Simulation summary

According to DFT-PBEsol, a (110) slab of niobium phosphide (NbP) in I4_1md (7.0 Å film) has an avg. NN distance r_NN of 2.448 angstrom, a slab thickness between the outermost nuclei of 5.967 angstrom and a closest atom–atom distance of 2.376 angstrom.
At the DFT-PBE level, the (11-20) surface of TiSiC2 in P3m1 (4.8 Å film) shows an avg. NN distance r_NN of 1.889 angstrom, a slab thickness between the outermost nuclei of 3.418 angstrom and a closest atom–atom distance of 1.794 angstrom.
According to DFT-PBE, a (100) slab of Al2NiNb in I-4m2 (7.6 Å film) has an avg. NN distance r_NN of 2.532 angstrom, a slab thickness between the outermost nuclei of 6.133 angstrom and a closest atom–atom distance of 2.443 angstrom.
At the DFT-PBEsol level, a (110) slab of AlNiRuTa in P4mm (4.2 Å film) shows an avg. NN distance r_NN of 2.477 angstrom, a slab thickness between the outermost nuclei of 2.339 angstrom and a closest atom–atom distance of 2.451 angstrom.
At the DFT-PBEsol level, a (100) slab of Si2CGe in P-4m2 (5.2 Å film) shows an avg. NN distance r_NN of 2.059 angstrom, a slab thickness between the outermost nuclei of 4.732 angstrom and a closest atom–atom distance of 1.866 angstrom.
At the DFT-PBEsol level, a (10-10) slab of Hf2CN in P-3m1 (8.2 Å film) shows an avg. NN distance r_NN of 2.215 angstrom, a slab thickness between the outermost nuclei of 6.878 angstrom and a closest atom–atom distance of 2.168 angstrom.
At the DFT-PBEsol level, a (11-20) slab of Ga2In3P3As2 in R3m (6.1 Å film) shows an avg. NN distance r_NN of 2.444 angstrom, a slab thickness between the outermost nuclei of 4.904 angstrom and a closest atom–atom distance of 2.313 angstrom.
At the DFT-PBEsol level, a (111) slab of L12 PtNi3 in Pm-3m (6.2 Å film) shows an avg. NN distance r_NN of 2.502 angstrom, a slab thickness between the outermost nuclei of 4.151 angstrom and a closest atom–atom distance of 2.487 angstrom.